First-principles data

Crystal & Symmetry & System & Method & Remark & Result \\
\hline
diamond (C) & - & platinum interstitial ($\mathrm{Pt_{i}}$), atoms exchanged with reservoirs of the pure elements & HSE06 & a lower state may be missing; a hybrid suits this metal reservoir poorly; not checked against measurements & energy of formation for net charge +2 with the electron chemical potential at the VBM 20.45 eV \\
gas-phase dissociation AlMe2(SiMe3) → AlMe2 + SiMe3 & - & - & r2SCAN-D4//ωB97X-D3(BJ) & not checked against measurements & BDE(0 K) 2.69 eV \\
CH$_{3}$N(CH)CCH$_{2}$ on Al/Co-terminated CoAl(110) & - & - & rev-vdW-DF2 & this method missed its lab check & formation energy referenced to gas-phase CH$_{4}$, NH$_{3}$ and H$_{2}$ 4.19 eV \\
α-TeO$_{2}$ & P4$_{1}$2$_{1}$2, #92 & magnesium at the tellurium position ($\mathrm{Mg_{Te}}$), atoms exchanged with reservoirs of the pure elements & r2SCAN with HSE06 band edges & not checked against measurements & formation energy (E$_{F}$ = E$_{g}$/2) -3.13 eV; thermodynamically stable charge state at E$_{F}$ = E$_{VBM}$ + E$_{g}$/2 -2 e \\
gas-phase dissociative electron attachment e⁻ + Ti(SiMe3)Cl3 → TiCl3 + SiMe3⁻ & - & - & B2GP-PLYP-D3(BJ)//ωB97X-D3(BJ) & not checked against measurements & E$_{th}$ (thermochemical, 0 K) 1.32 eV \\
amorphous HfO2 with 6.7 OH per nm² & - & reaction O-H* + HfCl4 → O-HfCl3* + HCl at a full inhibitor layer of acetic acid (bound by AcOH + OH* → C2H3O2* + H2O; 6.7 per nm²), less one molecule per cell,, 1.19 nm² cell & rev-vdW-DF2//r2SCAN+rVV10 & not checked against measurements; from a constrained structure, not a true saddle; one patch of a glass that a learned potential made & energy of the transition state with respect to the separated reactants 0.33 eV; E$_{a}$ from the adsorbed state 1.72 eV; ΔE‡ shift of the TS level by the inhibitor (inhibited − uninhibited, best site on each) 1.65 eV \\
NH$_{3}$ on clean α-MoO$_{3}$(010) & - & intact molecule, surface coverage 0.77 nm^-2 & r2SCAN+rVV10 & - & adsorbate net charge from Bader analysis 0.03 e; shift in the local vacuum level above the surface upon adsorption -0.35 eV \\
m-HfO$_{2}$(010) with TiN(001) top and bottom electrodes & - & N atom (bonded to 5 Ti at 2.04 to 2.18 Å and 1 Hf at 2.68 Å; in the electrode's outer plane) in a stack & r2SCAN & one small model of the interface; the stack has a lower, rebuilt form & q$_{Bader}$(N) in the ground state -1.77 e \\
rutile TiO2 with 1 Sn for Ti in 8 formula units & - & (101) film clamped to the lattice of SnO2, space group P1 & PBEsol & not checked against measurements; for one orientation of the dopants & ω$_{min}$ of the optical phonons at Γ (24-atom cell, nonanalytic term excluded) 79 1/cm; highest Γ-point optical phonon frequency (24-atom cell, without LO-TO splitting) 760 1/cm \\
reaction Cu(C$_{2}$H$_{4}$)(g) + e⁻ → Cu⁺(g) + C$_{2}$H$_{4}$(g) + 2e⁻ & - & - & ωB97M-V//ωB97X-D3(BJ) & not checked against measurements & E$_{th}$ (thermochemical, 0 K) 7.92 eV \\
gaseous PtF5⁺ & - & triplet, cation of: platinum pentafluoride & r2SCAN-D4//ωB97X-D3(BJ) & the singlet is spin-contaminated, so the true gap is probably about twice this & ΔE(triplet → singlet) excluding zero-point energy 0.13 eV \\
amorphous In-Ga-Zn oxide (In:Ga:Zn = 4:1:1) & - & O atom (bonded to 2 In and 1 Ga; 3.51 Å from the defect) at an O vacancy (charge 0; the missing O was bonded to 2 In and 1 Ga; nearest metals In at 1.6 Å, In at 1.8 Å, Ga at 2.8 Å, In at 3.2 Å and In at 3.9 Å) & LAK on r2SCAN geometries & such values missed their lab check; a learned potential made the glass; includes a lasting rearrangement of the glass & C_Q(¹⁷O) 4.10 MHz \\
the reaction SiHCl* → SiCl* + H* on Si-terminated ZrSi2(021) (axes c < a < b) & - & - & rev-vdW-DF2 & this method missed its lab check; the barrier may be too low, as DFT didn't follow the whole path & activation barrier relative to the adsorbed reactant 0.14 eV \\
gas-phase reaction Zr(NMe2)4 + HF → ZrF(NMe2)3 + HNMe2 & - & - & transition-state theory on r2SCAN-D4//PBE0-D3(BJ) & not checked against measurements; the reactants first form a complex; the barrier from the reactants' complex may be much higher; at the collision or kT/h limit & log10(k$_{obs}$/s⁻¹) under pseudo-first-order conditions, 100 Pa co-reactant, 300 °C 6.9; log10(k$_{obs}$/s⁻¹) under pseudo-first-order conditions, 100 Pa co-reactant, 400 °C 6.9 \\
aqueous conversion of [Co(HPO4)(H2O)5]⁺ (octahedral, singlet, ligand bound by 1 phosphoryl O, protonated at phosphoryl O) to [Co(H2PO4)(OH)(H2O)4]⁺ (octahedral, quintet, ligand bound by 1 phosphoryl O, protonated at phosphoryl O ×2) & - & balanced by liquid water; ligand, in any protonation state: phosphate & r2SCAN-D4/SMD//B3LYP-D4 with no outer waters & not checked against measurements & change in standard Gibbs free energy at 25 °C 7.5 kJ mol⁻¹ \\
gas-phase reaction Rh(MeCp)(chd) → Rh(chd) + MeCp & - & chd: 1,3-cyclohexadiene & rev-vdW-DF2//PBE0-D3(BJ) & not checked against measurements; a structure keeps a stray imaginary mode & enthalpy change for the reaction at 298 K 437.8 kJ mol⁻¹ \\